Computed values

Formula	Space group	System	Functional	Calculated band gap [eV]
AuCuPdSn2	-	thin film exposing the (11-20) face, about 9 Å thick (on the ordered crystal's own axes), with In for the outermost Sn	BEEF-vdW	0.00
BaCl6InLi	P312	(11-20) surface plane, 6.6 Å film	HSE06	4.67
PtAg2Cu5	Cm	-	HSE06	0.00
GaNi3Pt4	I4/mmm	(100) surface plane, 7.7 Å film	GGA-PBEsol	0.00
BaSr2CaS4	Cmmm	-	HSE06	3.24
Cu2GaMg3Y3	P-62m	(10-10) surface plane, 12.9 Å film	r²SCAN+D3(BJ)-ATM	0.00
InPtZn	-	thin film exposing the (110) face, about 11 Å thick, with Al for the outermost In	HSE06	0.00
ordered Hf0.5Zr0.5S1.5Se0.5	C2/m	2D form, 5 layers	HSEsol	1.42
O6ScTaZr	P4_2nm	-	TM	3.42
Ag2CuSnTe4	I-42m	(100) surface, 9.2 Å film	HISS	0.00
Mo4NbSSe9	Cm	2D form, 1 layer	HSE12s	0.00
BiInSn	F-43m	(110) surface plane, 5.2 Å film	GGA-PBEsol	0.00
ordered In0.5Al0.5Se	R3m	(11-20) surface plane, 3.7 Å film	HSE06	1.43
CrMo	-	thin film exposing the (110) face, about 10 Å thick	rVV10	0.00
Y3AuAl3Ge2	P-62m	(10-10) surface, 18.1 Å film	HSE06	0.00
N5Sc4Zr	Immm	-	HSE06	0.00